Simulation summary

Q: What does LDA+U give for NiTi2O5(001) (space group Cmcm, #63) (t_film = 14.8 Å)?
A: The electron affinity is 3.26 eV.